First-principles data

| Formula | Functional | Remark | Activation energy including any defect formation (along [001]) [eV] | Activation energy in the easiest direction minus the bulk's [eV] | Activation energy in the easiest direction minus the bulk's, plus the segregation energy [eV] |
|---|---|---|---|---|---|
| intergranular diffusion of Cd along the Σ5 (310)[001] symmetrical tilt boundary in fcc Cu | RPBE | the same calculation in r2SCAN missed its lab check; may depend on the cell's width | 1.45 | -0.03 | -0.91 |